Calculated properties

When a surface Pt atom (bonded to H and 9 Pt, and to Si of the adsorbate; 0.2 Å above the adsorbate-free surface's top heavy atom) beside reacted SiH(NMe2)3 (split into C6H18N3Si (on Pt) and H (on Pt)) on uncovered (111) face of platinum (surface coverage 0.94 nm⁻²) is calculated with PBEsol ΔSCF on r2SCAN+rVV10 geometries (remark: its lab check passed, but had no case like this; other products may be lower), the Pt 4f7/2 core-level binding energy relative to EF (calibrated against one experimental peak) is 71.64 eV and the XPS chemical shift of Pt 4f7/2 from the substrate component is 0.58 eV.